formula & symmetry & case & functional & remark & result \\
\hline
In-Ga-Zn oxide (amorphous, 2:1:2 metal atomic ratio) & - & O atom (bonded to 1 In, 1 Ga and 1 Zn; 3.44 Å from the defect) at an O vacancy holding one H (charge +1; as H on metal; the missing O was bonded to 2 In and 2 Zn; nearest metals In at 2.1 Å, In at 2.3 Å, Zn at 2.5 Å, Zn at 3.1 Å and In at 3.7 Å) & r2SCAN & not checked against measurements; a learned potential made the glass; without the cell's charged background, about 0.2 eV higher per unit of positive charge; with the core hole its sign may differ & initial-state O 1s core-level binding energy shift relative to the O average in the defect-free film -0.04 eV; change in the atom's initial-state O 1s binding energy on introducing the defect 0.16 eV \\
AlSb & - & - & PBEsol (partly with r2SCAN force constants) + Boltzmann transport (3- and 4-phonon and isotope scattering) & only informally compared with measurements & κph at 300 K for a 20 nm phonon-boundary scattering length 5.00 W/(m K); κph at 300 K for a 100 nm phonon-boundary scattering length 12.1 W/(m K); κph at 300 K for a 1000 nm phonon-boundary scattering length 25.8 W/(m K) \\
interstitial H in amorphous In-Zn oxide (In:Zn = 1:5) & - & 150-atom sample no. 3 & HSE06 (relaxed in HSE06) + transition-state theory with r2SCAN prefactors & a learned potential made the glass; the activation energy is too high, to judge by measurements & Arrhenius activation energy of the defect diffusivity (q = +1, 100–400 °C) 1.15 eV; log10 of the frequency factor D0 for diffusion in cm²/s, charge +1, 100–400 °C -1.1 \\
In-Ga-Zn oxide (amorphous, 2:1:1 metal atomic ratio) & - & In atom (bonded to 5 O at 2.11 to 2.37 Å), melt-quench model no. 4, without defects & r2SCAN with semicore states & such values missed their lab check, which had only other elements; a learned potential made the glass & quadrupole coupling constant C_Q of ¹¹⁵In -240 MHz \\
α-quartz SiO2 & No. 154 & P–C defect pair (PSi–CSi), charge 0, spin 1/2, about C1 symmetry, nucleus: Si with 4 O at 1.61 to 1.63 Å, 2.7 Å from the atom with the most spin & DD-PBE0 on HSE06 geometries & this charge is never the stable one; the isotropic part lacks core polarization & isotropic part of the ²⁹Si hyperfine tensor -3.55 MHz; silicon-29 dipolar hyperfine coupling constant (A∥ − A_iso)/2 -1.36 MHz \\
gas-phase ion-pair formation e⁻ + AlH(nPr) → Al(nPr)⁺ + H⁻ + e⁻ & - & - & ωB97M-V//ωB97X-D3(BJ) & not checked against measurements & thermodynamic threshold energy at 0 K 8.43 eV \\
orthorhombic YAu & No. 63 & r2SCAN-optimized geometry with lattice parameters a < c < b & LAK & - & Fermi velocity averaged over the Fermi surface 4.61 ×10⁵ m/s \\
tetragonal Al3Ti & No. 139 & O atoms dispersed at random in the lattice interstices, 12.0 point defects per 100 sites of the D0₂₂ lattice, atomic motion neglected, mean over crystal directions & PBEsol + Kubo-Greenwood & not checked against measurements & residual (zero-temperature) resistivity 180 micro-ohm cm; specific residual resistivity of the defects ρ0/c 15 μΩ cm per % of sites \\
Zn and Ti co-doped wurtzite AlN (8.33% and 8.33% of cation sites, respectively) & - & (0001)-oriented film at +2% biaxial strain, single Al40Zn4Ti4N48 special quasirandom structure & PBEsol & the same calculation in r2SCAN+rVV10 missed its lab check & electromechanical coupling coefficient k_t² 16.4 % \\
clean W(110) & - & reaction [C2H3O2]* + AlMe3 → Me* + [C2H3O2]AlMe2* (AlMe3 = trimethylaluminium) at a full inhibitor layer of acetic acid (bound by AcOH → C2H3O2* + ½ H2; 7.4 per nm²), cell footprint 1.48 nm², gas pressure set to 10 Pa & transition-state theory on r2SCAN+rVV10 & not checked against measurements; from a constrained structure, not a true saddle; the top may be a constrained point on the way into the layer; with estimated vibrations & Arrhenius parameter Ea for the rate constant from the adsorbed state at 250 °C 2.77 eV; log₁₀ of the Arrhenius prefactor for the surface reaction starting from the adsorbed state, in s⁻¹, at 250 °C 15.5; log10 of the first-order rate constant for reaction of the adsorbed species, in s⁻¹, at 250 °C -11.2; log kb (base 10, backward reaction, s⁻¹) at 250 °C 6.0; log10 of the forward turnover frequency in s⁻¹ at 250 °C, neglecting the reverse reaction -13.5 \\
(2×2) phase of fcc-site O on Ir(111) at 1/4 ML coverage & - & N atom (bonded to 2 C and Si; one of 3 alike) of intact adsorbed SiH(NMe2)3, at a coverage of 0.98/nm² & r2SCAN on r2SCAN+rVV10 geometries & at best metastable, as a reacted form is lower & Bader charge on N in the ground state -1.57 e; Bader charge of N with the core hole (hole charge included) -1.34 e; adsorbate Bader electron gain in the core-hole state (overstates charge transfer) 0.43 \\
4H-SiC & No. 186 & substitutional Ga on the C site (GaC), 4H phase, h site of the C sublattice, +1 charge state, spin moment 2 μB & r2SCAN & - & minimum gallium–silicon separation r_min 2.16 Å; Ga–Si stretching force constant for the nearest Si atom 16.6 eV/Å²; gallium–silicon separation for the 2nd through 4th closest neighboring silicon atoms 2.22 Å; Ga–Si stretching force constant for the 2nd to 4th nearest Si atoms 10.3 eV/Å² \\
cerium-alloyed ZrO2 in the tetragonal P42/nmc structure with the solute occupying 12.5% of cation positions and filling one by one the adjacent cation layers stacked along the a axis of the polar cell & - & Zr28Ce4O64 supercell, zero stress & PBEsol & - & shortest axis of the pseudocubic unit cell 5.109 Å; intermediate axis length of the pseudocubic unit cell 5.109 Å; largest pseudocubic lattice parameter 5.210 Å \\
gas-phase reaction Cr(CO)5(PH3) → Cr(CO)4(PH3) + CO & - & - & a collision-limit estimate on PBE0-D3(BJ) & not checked against measurements & upper-limit estimate of log10(k∞ / s⁻¹) at T = 200 °C -1.7; upper-limit estimate of log10(k∞ / s⁻¹) at T = 300 °C 1.9; upper-limit estimate of log10(k∞ / s⁻¹) at T = 400 °C 4.5 \\
reaction in which H2SO5 oxidizes the Si-Si bond of the silicon model cluster Si(SiH3)F2-SiH3 in water & - & stepwise oxidation mechanism, with 3 additional explicit waters, etchant as a preformed complex at 1 M & ωB97M-V/SMD//B3LYP-D4 & this method missed its lab check; in ωB97M-V/SMD it lies below a neighboring minimum, so is no barrier from that side & Gibbs free energy of the first transition state (Si-O bond formation and H transfer) relative to the separated reactants at 25 °C 57.3 kJ mol⁻¹ \\
hydroxylated α-Al2O3(0001), with 15.3 bridging OH per nm² & - & band of the Hf-O stretch of O bonded to two Al and Hf (mixed with the skeletal bend at Al bonded to six O; Al-O stretch of O bonded to two Al and Hf; one mode per cell) at the reacting site after the step O-H* + HfI4 → O-HfI3* + HI, 1.4 nm² cell & PBEsol & such values missed their lab check in r2SCAN+rVV10; the product may have lower forms & harmonic frequency 752 cm^-1 \\